Simulation summary

SnNiAg2 (Fm-3m) by DFT-PBEsol => electronic DOS in a window of about ±0.2 eV centered on the Fermi energy 0.504 states/eV per atom, mean Fermi speed 6.466 10⁵ m/s
BiSb (F-43m) by DFT (LDA) => electronic DOS in a window of about ±0.2 eV centered on the Fermi energy 0.510 states/eV per atom, mean Fermi speed 5.784 10⁵ m/s, ΔE relative to R3m 343.3 meV per atom
TiZr2GeO8 (Cm), -2.4% (010) biaxial strain by DFT-r2SCAN => average in-plane stress (tensile positive) -8.950 GPa
NbTaK2O6 (P4/mmm) by WC => formation energy from the elements -2.79 eV/atom
PbCdZnO3 (P4mm) by rev-vdW-DF2 => volume per atom 16.4 Å³/atom
Ge3C (P-4m2) by DFT-PBE => minimum optical phonon frequency ω_min at the Γ point (imaginary modes negative) 97.95 cm-1
HgSiN2 (P3m1) by DFT-PBE => formation energy from the elements 0.29 eV/atom
HfLa2CaO6 (P2_1/c) by DFT-PBEsol => average electron effective mass 1.93 mₑ